First-principles data

compound  symmetry  theory  mean bond length between the Pd site and its 13 nearest neighbours [Å]
CoPdSi2  P2_1  r2SCAN meta-GGA  2.657